Relaxed structures from a DFT study of these cases:
- an O vacancy with added NH near the interface of HfO2/SiO2 on Si(001) (model 2)
- an O vacancy near the interface of HfO2/SiO2 on Si(001) (model 2)

They can include metastable forms and reference structures, such as a clean host or a free molecule. Learned potentials proposed many of the starting structures, and made any amorphous part.

A periodic cell (H5Hf33NO129Si122), relaxed in r2SCAN:
290
Lattice="10.8885 0 0 0 10.8885 0 -0.2638 -0.329 39.0348" pbc="T T T"
O 7.91 7.973 0.2
O 2.698 8.053 0.257
O 2.626 2.563 0.353
Si 7.316 1.611 0.634
Si 1.61 6.875 0.589
Si 8.984 9.162 0.561
Si 1.537 1.406 0.729
Si 8.929 3.424 0.724
Si 6.802 6.866 0.686
Si 3.802 9.172 0.744
Si 3.711 3.697 0.793
Si 10.733 8.002 1.738
Si 5.42 2.504 1.857
Si 7.983 5.22 1.918
Si 10.727 2.509 1.954
Si 2.624 10.709 2.042
Si 8.045 10.741 2.042
Si 2.574 5.293 2.065
Si 5.322 8.013 2.086
Si 9.414 6.621 3.21
Si 4.042 1.188 3.318
Si 1.157 3.92 3.344
Si 6.646 3.9 3.331
Si 1.17 9.32 3.268
Si 9.47 1.131 3.391
Si 3.971 6.612 3.408
Si 6.649 9.418 3.404
Si 2.608 2.553 4.644
Si 8.057 7.984 4.638
Si 8.049 2.534 4.668
Si 5.309 5.232 4.738
Si 10.706 5.288 4.688
Si 2.55 7.989 4.673
Si 10.787 10.656 4.733
Si 5.294 10.735 4.771
Si 1.267 1.17 6.033
Si 1.208 6.622 6.043
Si 6.686 6.628 6.034
Si 6.689 1.207 6.07
Si 3.929 3.893 6.08
Si 9.367 3.907 6.06
Si 3.905 9.344 6.067
Si 9.391 9.319 6.067
Si 10.777 2.54 7.383
Si 5.323 2.551 7.43
Si 2.565 5.273 7.419
Si 8 5.261 7.426
Si 5.291 7.971 7.4
Si 10.744 7.956 7.422
Si 2.571 10.703 7.442
Si 8.026 10.707 7.411
Si 3.96 1.179 8.761
Si 9.394 1.197 8.751
Si 1.225 3.901 8.783
Si 6.635 3.934 8.828
Si 3.922 6.629 8.8
Si 9.376 6.6 8.776
Si 1.206 9.313 8.791
Si 6.658 9.333 8.758
Si 2.641 2.565 10.121
Si 8.068 2.589 10.136
Si 10.722 5.243 10.141
Si 8.008 7.956 10.12
Si 5.292 10.689 10.108
Si 10.7 10.669 10.098
Si 5.236 5.271 10.209
Si 2.558 7.968 10.196
Si 1.248 1.144 11.335
Si 6.67 1.196 11.393
Si 1.16 6.568 11.541
Si 6.647 6.632 11.521
Si 9.347 9.308 11.495
Si 3.956 9.351 11.521
Si 3.893 3.913 11.635
Si 9.409 3.933 11.588
Si -0.052 2.42 12.746
Si 5.44 2.542 12.848
Si 7.927 10.689 12.766
Si 2.551 10.766 12.777
Si 7.988 5.321 12.95
Si 5.307 7.989 12.905
Si 10.694 7.955 12.894
Si 2.343 5.167 13.032
Si 9.429 1.062 13.987
Si 3.886 1.314 14.092
Si 1.242 9.35 14.128
Si 3.881 6.582 14.171
Si 6.564 9.514 14.274
Si 6.796 3.841 14.358
Si 9.197 6.799 14.371
Si 0.964 3.539 14.548
Si 8.747 2.719 15.431
N 10.219 3.738 15.38
Si 4.893 4.868 15.381
Si 2.827 8.245 15.439
Si 10.605 10.54 15.407
Si 3.245 3.11 15.498
Si 4.874 10.641 15.508
Si 8.174 8.562 15.666
O 3.901 9.387 15.872
Si 10.046 5.338 15.975
O 9.469 9.509 16.02
O 0.728 5.677 16.33
H 0.327 0.374 16.557
H 5.138 5.228 16.808
O 8.429 2.113 16.937
O 2.21 7.773 16.873
O 5.158 0.43 16.974
O 3.815 2.688 17.008
H 9.173 5.349 17.179
O 7.494 8.402 17.167
Si 1.309 6.611 17.497
Si 4.776 1.727 17.881
O 0.016 7.271 18.202
Si 7.785 1.582 18.341
O 7.693 -0.063 18.398
O 6.252 2.191 18.422
O 2.206 5.674 18.48
Si 7.631 9.212 18.573
O 4.053 7.39 19.107
O 3.794 1.532 19.181
O 8.967 8.691 19.342
O 4.135 9.944 19.393
O 8.728 2.107 19.549
O 6.402 8.685 19.532
Si 10.374 7.921 19.578
Si 3.139 6.185 19.696
Si 4.826 8.573 19.888
Si 3.696 0.344 20.236
O 0.639 8.781 20.249
O 4.186 5.117 20.272
O 10.539 3.861 20.577
O 9.97 6.642 20.559
Si 9.713 2.456 20.812
O 6.793 5.848 20.756
O 2.26 -0.056 20.928
O 2.076 6.598 20.884
O -0.107 1.201 20.999
Si 5.45 5.125 21.287
O 4.322 8.409 21.444
O 4.621 0.66 21.507
O 5.646 3.582 21.686
Hf 8.285 6.729 21.707
Hf 1.997 8.543 21.71
O 7.047 10.512 21.725
Hf 0.296 5.302 21.835
Si 1.062 0.588 21.922
O 8.829 2.501 22.182
O 9.162 8.666 22.209
Si 5.754 0.245 22.529
O 6.881 8 22.657
Si 7.775 9.397 22.662
O 0.721 10.048 22.674
O 9.23 5.478 22.823
O 5.118 5.783 22.798
O 1.698 1.62 22.944
O 0.617 7.398 22.963
O 0.047 3.775 23.077
O 2.092 5.072 23.128
O 6.137 1.523 23.463
O 2.97 8.231 23.524
Hf 5.456 3.548 23.624
Hf 4.972 7.745 23.622
O 5.473 10.014 23.706
Hf 9.166 3.372 23.926
Hf 10.409 8.912 24.04
O 8.24 10.109 24.043
Hf 1.671 3.239 24.13
O 3.728 2.818 24.311
O 7.244 4.023 24.284
Hf 2.004 6.608 24.474
O 8.996 7.768 24.989
Hf 6.744 0.394 25.227
O -0.081 2.452 25.208
O 3.864 6.566 25.172
O 8.312 1.888 25.264
O 6.196 7.518 25.29
O 0.697 5.263 25.355
O 0.136 10.3 25.418
O 0.7 7.872 25.619
O 5.255 4.358 25.869
O 9.144 4.516 25.923
O 5.878 1.943 26.147
O 2.096 3.371 26.149
Hf 10.015 6.374 26.125
Hf 9.851 0.862 26.275
Hf 3.955 2.699 26.423
Hf 7.217 3.606 26.4
O 5.767 10.029 26.447
Hf 7.519 8.561 26.477
O 8.266 10.487 26.531
Hf 5.202 6.275 26.753
Hf 0.268 3.738 27.025
O 3.344 0.901 27.186
Hf 1.26 9.48 27.166
O 3.133 8.738 27.276
O 6.889 5.242 27.529
O 8.982 7.551 27.495
O 9.757 2.356 27.673
O 0.079 0.077 27.886
O -0.117 5.584 27.871
O 6.265 7.768 27.86
Hf 4.548 10.083 28.133
O 3.846 6.123 28.23
O 7.271 2.801 28.305
O 3.883 3.394 28.331
O 1.143 2.711 28.517
O 0.778 8.077 28.494
Hf 2.856 1.735 29.143
O 6.489 10.082 29.096
Hf 2.754 7.627 29.233
O 2.378 10.232 29.167
Hf 9.95 7.136 29.301
O 4.662 0.838 29.369
Hf 10.501 1.394 29.44
Hf 7.19 4.495 29.523
O 8.628 0.736 29.615
Hf 6.633 1.272 29.561
O 8.905 5.44 29.737
O 4.443 8.582 29.658
Hf 6.395 8.09 29.916
Hf 4.125 4.675 29.996
O 5.924 5.999 29.99
O 8.535 8.389 30.095
O 5.686 3.172 30.261
O 1.446 1.25 30.507
O 2.709 5.969 30.494
O 2.921 3.181 30.812
O 10.505 10.428 30.786
O 10.482 2.855 31.033
O -0.151 6.459 31.012
O 1.878 8.218 31.041
Hf 1.638 10.188 31.168
Hf 8.528 10.293 31.235
O 7.865 3.813 31.372
O 7.044 1.102 31.499
Hf 9.712 4.727 31.572
O 6.766 9.206 31.674
Hf 1.378 2.713 32.019
O 3.387 10.418 32.035
O 4.948 4.705 32.136
Hf 1.572 6.535 32.236
Hf 6.168 2.858 32.32
O 0.822 4.588 32.472
O 5.418 7.392 32.551
O 1.121 0.719 32.903
O 4.738 1.595 32.911
Si 4.763 5.991 33.137
Si 6.187 8.718 33.119
O 8.858 10.333 33.211
Si 4.198 0.131 33.285
O 9.011 5.398 33.276
O 3.202 6.256 33.343
O 0.603 7.612 33.582
O 5.28 9.894 33.755
O 7.41 8.413 34.145
O 6.599 3.338 34.176
Si 1.66 0.908 34.419
O 1.581 2.607 34.373
O 3.149 0.337 34.549
O 5.623 5.771 34.477
Si 8.552 9.525 34.583
Si 9.247 5.156 34.844
O 10.186 3.816 34.988
Si 0.052 7.649 35.085
Si 6.41 4.555 35.2
O 9.92 8.906 35.214
Si 0.794 3.561 35.519
O 10.054 6.367 35.514
O 0.744 0.39 35.631
O 7.884 5.004 35.691
O 1.629 4.897 35.75
O 7.892 10.377 35.813
O 1.341 7.545 36.102
O 5.489 4.257 36.494
Si 1.922 6.162 36.742
O 0.718 2.656 36.856
O 3.538 6.168 36.936
Si 0.215 1.116 36.993
O 9.503 1.067 37.092
Si 8.329 -0.038 37.294
Si 4.67 5.165 37.547
O 7.097 0.662 38.111
O 1.126 5.869 38.143
O 8.96 9.629 38.179
O 0.835 0.438 38.316
H 9.038 3.486 38.373
O 5.734 6.038 38.396
O 3.915 4.085 38.46
H 4.17 9.44 38.573

A periodic cell (H5Hf33NO129Si122), relaxed in r2SCAN:
290
Lattice="10.8885 0 0 0 10.8885 0 -0.2638 -0.329 39.0348" pbc="T T T"
O 7.922 8.003 0.186
O 2.711 8.083 0.235
O 2.635 2.588 0.342
Si 8.997 9.191 0.549
Si 7.327 1.641 0.618
Si 1.625 6.903 0.573
Si 1.545 1.435 0.727
Si 8.941 3.455 0.705
Si 6.813 6.895 0.671
Si 3.812 9.204 0.724
Si 3.72 3.723 0.784
Si 10.748 8.032 1.719
Si 5.434 2.533 1.843
Si 10.737 2.546 1.943
Si 7.996 5.251 1.9
Si 2.638 10.738 2.03
Si 8.059 10.775 2.028
Si 2.589 5.326 2.051
Si 5.334 8.047 2.066
Si 9.428 6.655 3.189
Si 4.056 1.218 3.302
Si 6.66 3.932 3.313
Si 1.171 3.958 3.328
Si 1.182 9.35 3.252
Si 9.481 1.167 3.378
Si 3.986 6.646 3.391
Si 6.66 9.453 3.385
Si 2.624 2.59 4.623
Si 8.073 8.021 4.615
Si 8.061 2.571 4.656
Si 5.326 5.267 4.718
Si 10.723 5.329 4.668
Si 2.564 8.021 4.654
Si 10.801 10.693 4.715
Si 5.307 10.767 4.756
Si 1.284 1.21 6.011
Si 9.388 3.949 6.037
Si 1.223 6.66 6.028
Si 6.705 6.666 6.01
Si 3.916 9.376 6.049
Si 9.402 9.358 6.046
Si 6.7 1.241 6.054
Si 3.947 3.927 6.059
Si 5.338 2.588 7.415
Si 10.791 2.576 7.359
Si 2.58 5.302 7.396
Si 8.031 5.312 7.4
Si 5.306 8.004 7.375
Si 10.764 8.007 7.401
Si 2.588 10.746 7.42
Si 8.037 10.742 7.396
Si 3.978 1.211 8.748
Si 9.407 1.238 8.728
Si 6.662 9.367 8.74
Si 1.244 3.928 8.762
Si 6.678 3.971 8.788
Si 3.939 6.658 8.768
Si 9.399 6.658 8.758
Si 1.211 9.378 8.772
Si 2.64 2.574 10.109
Si 8.093 2.628 10.119
Si 10.746 5.287 10.102
Si 2.58 8.027 10.14
Si 8.029 8.018 10.107
Si 5.312 10.728 10.102
Si 10.698 10.728 10.098
Si 5.282 5.298 10.153
Si 1.227 1.189 11.368
Si 6.706 1.23 11.387
Si 1.174 6.652 11.467
Si 6.674 6.665 11.475
Si 3.954 9.394 11.499
Si 9.325 9.398 11.507
Si 3.972 3.906 11.555
Si 9.445 3.979 11.555
Si 0.005 2.553 12.793
Si 2.526 5.296 12.829
Si 10.663 7.993 12.835
Si 5.36 8.056 12.847
Si 2.513 10.756 12.79
Si 7.96 -0.071 12.85
Si 5.439 2.509 12.858
Si 7.995 5.328 12.903
Si 3.884 1.244 14.122
Si 9.466 1.251 14.106
Si 3.989 6.623 14.086
Si 1.186 9.327 14.14
Si 1.312 3.849 14.289
Si 6.801 3.845 14.328
Si 9.1 6.903 14.288
Si 6.476 9.601 14.286
Si 4.953 4.902 15.336
Si 3.365 3.121 15.441
Si 2.693 8.032 15.399
Si 10.582 10.578 15.43
Si 8.61 2.805 15.633
N 9.797 6.038 15.595
Si 8.095 8.644 15.607
Si 4.674 10.489 15.592
Si 10.461 4.468 15.76
O 3.693 9.217 16.002
O 9.388 9.583 15.995
H 9.634 6.461 16.502
O 1.949 7.048 16.493
H 0.345 0.312 16.618
H 5.18 5.286 16.76
O 4.969 0.337 17.025
O 8.234 1.99 17.019
O 3.799 2.7 17.002
O 0.461 4.711 17.127
O 7.471 8.355 17.118
Si 1.181 6.099 17.563
Si 4.652 1.667 17.912
O 0.039 7.049 18.229
Si 7.664 1.463 18.444
O 6.123 2.044 18.53
O 7.618 10.71 18.479
O 2.286 5.512 18.587
Si 7.613 9.09 18.566
O 3.908 7.477 19.101
O 3.63 1.506 19.19
O 8.983 8.561 19.265
O 6.398 8.518 19.52
O 4.263 9.988 19.466
O 8.642 2.012 19.617
Si 10.381 7.793 19.555
Si 3.15 6.189 19.743
Si 4.824 8.547 19.909
O 0.631 8.69 20.212
Si 3.671 0.341 20.279
O 4.295 5.219 20.291
O 10.471 3.81 20.587
O 9.961 6.58 20.613
Si 9.665 2.399 20.844
O 6.886 5.789 20.839
O 2.244 -0.137 20.945
O 2.067 6.54 20.932
O -0.126 1.162 21.02
Si 5.506 5.124 21.343
O 4.33 8.349 21.462
O 4.568 0.713 21.558
O 5.629 3.567 21.714
Hf 1.961 8.496 21.712
O 6.984 10.48 21.721
Hf 0.297 5.225 21.845
Hf 8.322 6.698 21.814
Si 1.046 0.539 21.932
O 8.803 2.448 22.228
O 9.143 8.665 22.204
Si 5.714 0.235 22.549
O 6.875 7.983 22.689
Si 7.75 9.388 22.659
O 0.688 9.999 22.669
O 5.152 5.766 22.849
O 9.283 5.425 22.908
O 1.711 1.549 22.957
O 0.594 7.366 22.978
O 0.066 3.67 23.053
O 2.087 5.02 23.15
O 6.139 1.499 23.483
O 2.948 8.195 23.522
Hf 4.956 7.733 23.639
Hf 5.456 3.519 23.652
O 5.434 9.999 23.72
Hf 9.182 3.346 23.951
O 8.219 10.104 24.036
Hf 1.679 3.182 24.137
Hf 10.395 8.889 24.053
O 3.73 2.768 24.327
O 7.25 3.995 24.299
Hf 1.988 6.574 24.48
O 8.977 7.741 24.984
Hf 6.745 0.376 25.238
O -0.075 2.421 25.226
O 3.844 6.551 25.191
O 8.312 1.866 25.289
O 0.668 5.234 25.348
O 6.181 7.499 25.309
O 0.131 10.277 25.424
O 0.688 7.845 25.63
O 5.248 4.338 25.872
O 9.139 4.482 25.952
Hf 10 6.348 26.127
O 5.877 1.925 26.164
O 2.099 3.366 26.155
Hf 9.85 0.838 26.292
Hf 3.953 2.677 26.439
Hf 7.214 3.585 26.412
Hf 7.503 8.54 26.494
O 5.767 10.01 26.46
O 8.268 10.457 26.534
Hf 5.192 6.253 26.762
Hf 0.269 3.72 27.034
O 3.341 0.881 27.197
Hf 1.258 9.456 27.171
O 3.131 8.72 27.29
O 6.878 5.222 27.539
O 8.977 7.531 27.498
O 9.762 2.334 27.688
O 0.081 0.053 27.896
O -0.113 5.571 27.872
O 6.254 7.747 27.878
Hf 4.548 10.064 28.148
O 3.842 6.101 28.244
O 7.277 2.784 28.318
O 3.885 3.374 28.345
O 1.148 2.691 28.523
O 0.778 8.061 28.506
O 6.49 10.063 29.108
Hf 2.857 1.713 29.157
Hf 2.753 7.607 29.244
O 2.383 10.224 29.183
Hf 9.95 7.119 29.303
O 4.666 0.823 29.377
Hf 10.504 1.377 29.45
Hf 7.191 4.479 29.533
O 8.631 0.715 29.618
Hf 6.636 1.255 29.569
O 8.909 5.421 29.739
O 4.44 8.564 29.672
Hf 6.391 8.069 29.935
Hf 4.125 4.656 30.007
O 5.923 5.981 30.002
O 8.532 8.367 30.103
O 5.689 3.155 30.272
O 1.445 1.235 30.52
O 2.709 5.95 30.506
O 2.923 3.162 30.824
O 10.508 10.409 30.791
O 10.483 2.842 31.039
O -0.146 6.444 31.012
O 1.884 8.203 31.049
Hf 1.641 10.172 31.18
Hf 8.531 10.275 31.235
O 7.868 3.804 31.383
O 7.051 1.091 31.506
Hf 9.715 4.716 31.576
O 6.767 9.2 31.683
Hf 1.378 2.7 32.028
O 3.39 10.409 32.046
O 4.948 4.689 32.146
Hf 1.574 6.523 32.243
Hf 6.175 2.844 32.329
O 0.823 4.576 32.48
O 5.429 7.379 32.547
O 1.123 0.709 32.914
O 4.751 1.578 32.926
Si 4.768 5.981 33.139
Si 6.19 8.707 33.127
O 8.864 10.326 33.209
Si 4.202 0.117 33.297
O 9.017 5.4 33.277
O 3.209 6.254 33.348
O 0.601 7.615 33.576
O 5.277 9.873 33.768
O 6.609 3.332 34.183
O 7.415 8.408 34.153
Si 1.666 0.904 34.427
O 1.592 2.604 34.374
O 5.634 5.767 34.476
O 3.153 0.328 34.56
Si 8.556 9.525 34.584
Si 9.258 5.159 34.844
O 10.198 3.819 34.984
Si 0.056 7.654 35.081
Si 6.423 4.553 35.202
O 9.924 8.908 35.217
Si 0.807 3.567 35.515
O 10.064 6.369 35.514
O 0.748 0.394 35.641
O 1.643 4.904 35.741
O 7.896 5.003 35.692
O 7.897 10.39 35.805
O 1.352 7.555 36.09
O 5.503 4.262 36.497
Si 1.937 6.173 36.729
O 0.731 2.668 36.855
O 3.554 6.184 36.915
Si 0.218 1.132 36.995
O 9.505 1.092 37.08
Si 8.333 -0.014 37.282
Si 4.683 5.185 37.536
O 7.101 0.687 38.097
O 1.145 5.886 38.132
O 8.971 9.657 38.168
O 0.832 0.458 38.321
H 9.053 3.516 38.355
O 5.746 6.064 38.381
O 3.92 4.114 38.452
H 4.179 9.475 38.555

A periodic cell (H5Hf33NO129Si122), relaxed in r2SCAN:
290
Lattice="10.8885 0 0 0 10.8885 0 -0.2638 -0.329 39.0348" pbc="T T T"
O 7.936 8.01 0.176
O 2.729 8.09 0.228
O 2.645 2.596 0.333
Si 9.011 9.198 0.538
Si 7.34 1.65 0.61
Si 1.642 6.911 0.565
Si 1.556 1.444 0.722
Si 8.956 3.462 0.694
Si 6.826 6.903 0.658
Si 3.829 9.213 0.713
Si 3.728 3.732 0.775
Si 10.765 8.042 1.707
Si 5.447 2.545 1.828
Si 10.752 2.557 1.937
Si 8.013 5.261 1.886
Si 2.604 5.335 2.045
Si 2.657 10.748 2.019
Si 8.078 10.784 2.018
Si 5.351 8.057 2.057
Si 9.446 6.665 3.175
Si 1.2 9.361 3.238
Si 4.075 1.232 3.288
Si 6.673 3.943 3.297
Si 1.188 3.969 3.319
Si 9.498 1.177 3.369
Si 4.003 6.657 3.381
Si 6.681 9.462 3.374
Si 2.644 2.603 4.611
Si 8.074 2.583 4.638
Si 2.583 8.036 4.641
Si 8.096 8.031 4.604
Si 5.346 5.279 4.705
Si 10.743 5.341 4.655
Si 10.823 10.703 4.703
Si 5.33 10.784 4.74
Si 1.306 1.221 5.996
Si 6.722 1.253 6.044
Si 3.967 3.942 6.046
Si 9.402 3.961 6.012
Si 1.243 6.676 6.015
Si 6.727 6.676 5.995
Si 3.94 9.395 6.027
Si 9.428 9.367 6.037
Si 10.8 2.587 7.329
Si 5.334 8.025 7.35
Si 5.359 2.602 7.402
Si 2.605 5.326 7.381
Si 8.059 5.324 7.383
Si 10.788 8.017 7.399
Si 2.616 10.759 7.402
Si 8.065 10.754 7.382
Si 3.997 1.227 8.736
Si 9.441 1.241 8.717
Si 1.238 3.954 8.715
Si 3.972 6.691 8.747
Si 6.693 9.377 8.723
Si 6.711 3.981 8.765
Si 9.414 6.671 8.756
Si 1.251 9.387 8.757
Si 2.619 2.603 10.047
Si 8.121 2.632 10.1
Si 5.337 5.341 10.11
Si 10.765 5.299 10.096
Si 8.052 8.038 10.113
Si 2.621 8.051 10.142
Si 5.343 10.734 10.081
Si 10.743 10.728 10.084
Si 1.252 1.21 11.349
Si 6.746 1.219 11.366
Si 3.951 3.975 11.422
Si 9.464 3.974 11.544
Si 1.203 6.67 11.453
Si 6.7 6.689 11.498
Si 4.006 9.417 11.509
Si 9.384 9.4 11.506
Si 5.354 2.546 12.66
Si 2.577 -0.071 12.769
Si 8.013 -0.085 12.846
Si 0.022 2.554 12.786
Si 2.568 5.317 12.792
Si 8.082 5.376 12.904
Si 10.715 7.994 12.859
Si 5.39 8.075 12.895
Si 6.545 4.003 14.037
Si 9.516 1.219 14.11
Si 3.96 1.324 14.084
Si 3.924 6.701 14.13
Si 1.252 9.393 14.098
Si 1.338 3.878 14.213
Si 6.675 9.523 14.322
Si 9.355 6.734 14.382
H 7.189 3.031 15.063
Si 4.878 4.973 15.325
Si 3.356 3.16 15.449
Si 10.548 4.972 15.41
Si 2.794 8.278 15.439
Si 10.654 10.562 15.438
Si 4.92 10.629 15.512
Si 8.28 8.499 15.712
Si 8.766 2.576 15.826
O 3.9 9.402 15.857
O 9.526 9.515 16.037
N 9.454 3.985 16.167
O 0.781 5.588 16.413
H 0.416 0.332 16.605
H 5.346 5.276 16.706
O 2.163 7.758 16.849
O 5.103 0.46 16.973
O 8.141 1.69 17.021
O 3.8 2.744 17.013
O 7.554 8.352 17.195
Si 1.27 6.593 17.517
Si 4.672 1.717 17.916
O -0.028 7.261 18.207
Si 7.609 1.405 18.532
O 2.156 5.673 18.531
O 6.115 2.097 18.607
Si 7.577 9.059 18.662
O 7.502 10.67 18.651
O 3.901 7.438 19.146
O 3.623 1.478 19.16
O 8.917 8.579 19.439
O 4.256 9.963 19.448
O 8.646 2 19.62
Si 10.353 7.847 19.614
O 6.358 8.44 19.565
Si 3.083 6.171 19.741
Si 4.788 8.527 19.939
Si 3.669 0.322 20.262
O 4.194 5.142 20.265
O 0.612 8.715 20.285
O 10.483 3.782 20.61
O 9.968 6.564 20.596
O 6.803 5.761 20.812
Si 9.668 2.376 20.855
O 2.247 -0.14 20.952
O -0.136 1.128 21.018
O 2.037 6.526 20.958
Si 5.425 5.09 21.317
O 4.582 0.695 21.529
O 4.274 8.368 21.488
O 5.569 3.539 21.709
Hf 8.274 6.681 21.739
O 6.983 10.452 21.742
Hf 1.964 8.485 21.753
Si 1.041 0.523 21.937
Hf 0.269 5.227 21.855
O 8.801 2.418 22.234
O 9.127 8.629 22.249
Si 5.702 0.214 22.55
O 6.845 7.948 22.678
Si 7.727 9.35 22.686
O 0.695 9.993 22.701
O 5.084 5.748 22.823
O 1.685 1.561 22.948
O 9.216 5.424 22.857
O 0.581 7.345 23.006
O 0.025 3.702 23.098
O 2.067 5.007 23.169
O 6.112 1.482 23.488
Hf 5.422 3.505 23.648
O 2.93 8.184 23.567
Hf 4.935 7.708 23.653
O 5.407 9.98 23.719
Hf 9.143 3.328 23.957
Hf 1.65 3.173 24.149
Hf 10.381 8.861 24.066
O 8.171 10.063 24.072
O 3.705 2.754 24.337
O 7.216 3.979 24.299
Hf 1.971 6.551 24.505
O 8.963 7.726 25.012
Hf 6.715 0.36 25.247
O -0.1 2.404 25.237
O 3.834 6.523 25.202
O 8.286 1.851 25.294
O 6.164 7.484 25.314
O 0.653 5.222 25.381
O 0.103 10.258 25.437
O 0.671 7.828 25.653
O 5.229 4.322 25.885
O 9.113 4.472 25.951
O 5.854 1.907 26.181
O 2.076 3.344 26.165
Hf 9.979 6.333 26.15
Hf 9.826 0.823 26.303
Hf 3.932 2.663 26.447
Hf 7.189 3.569 26.418
Hf 7.493 8.53 26.496
O 5.74 9.991 26.465
O 8.239 10.453 26.557
Hf 5.18 6.24 26.773
Hf 0.248 3.703 27.046
O 3.322 0.867 27.208
Hf 1.236 9.44 27.176
O 3.111 8.707 27.299
O 6.864 5.208 27.546
O 8.959 7.524 27.517
O 9.743 2.32 27.698
O 0.066 0.04 27.905
O -0.142 5.551 27.894
O 6.243 7.735 27.883
Hf 4.529 10.052 28.155
O 7.261 2.773 28.324
O 3.826 6.09 28.252
O 3.867 3.362 28.353
O 1.131 2.678 28.535
O 0.762 8.048 28.518
O 6.473 10.051 29.113
Hf 2.842 1.7 29.166
O 2.37 10.21 29.195
Hf 9.934 7.112 29.318
Hf 2.737 7.597 29.252
O 4.651 0.811 29.385
Hf 10.491 1.363 29.458
Hf 7.176 4.468 29.54
O 8.616 0.704 29.625
Hf 6.621 1.243 29.574
O 4.426 8.552 29.679
O 8.885 5.421 29.758
Hf 6.377 8.06 29.938
Hf 4.111 4.645 30.012
O 5.907 5.969 30.007
O 8.519 8.361 30.117
O 5.675 3.145 30.279
O 1.432 1.223 30.529
O 2.696 5.939 30.515
O 2.911 3.151 30.832
O 10.496 10.397 30.797
O 10.469 2.832 31.047
O -0.155 6.431 31.021
O 1.873 8.191 31.058
Hf 1.629 10.16 31.189
Hf 8.518 10.264 31.239
O 7.855 3.791 31.39
O 7.035 1.08 31.51
Hf 9.702 4.705 31.584
O 6.751 9.193 31.688
Hf 1.365 2.69 32.034
O 3.378 10.399 32.055
O 4.936 4.678 32.153
Hf 6.163 2.832 32.334
Hf 1.565 6.509 32.25
O 0.811 4.565 32.49
O 5.42 7.369 32.553
O 1.112 0.7 32.922
O 4.74 1.567 32.937
Si 4.759 5.971 33.145
Si 6.179 8.698 33.132
O 8.857 10.319 33.211
Si 4.192 0.106 33.305
O 9.009 5.392 33.285
O 3.2 6.245 33.358
O 0.59 7.61 33.576
O 5.265 9.862 33.777
O 6.608 3.321 34.187
O 7.407 8.403 34.158
Si 1.66 0.897 34.433
O 1.59 2.597 34.379
O 5.631 5.758 34.479
O 3.144 0.317 34.569
Si 8.548 9.519 34.584
Si 9.255 5.152 34.851
O 10.198 3.815 34.992
Si 0.049 7.65 35.082
Si 6.423 4.544 35.202
O 9.915 8.903 35.221
Si 0.81 3.565 35.516
O 10.062 6.363 35.52
O 0.741 0.39 35.647
O 1.645 4.902 35.739
O 7.894 4.995 35.699
O 7.894 10.393 35.803
O 1.35 7.555 36.086
O 5.504 4.257 36.5
Si 1.943 6.175 36.72
O 0.736 2.669 36.859
O 3.561 6.192 36.901
Si 0.216 1.135 36.997
O 9.503 1.102 37.08
Si 8.334 -0.009 37.276
Si 4.688 5.195 37.528
O 7.102 0.69 38.093
O 1.159 5.89 38.129
O 8.981 9.664 38.158
O 0.83 0.461 38.324
H 9.071 3.524 38.345
O 3.917 4.133 38.448
O 5.752 6.074 38.37
H 4.195 9.482 38.542
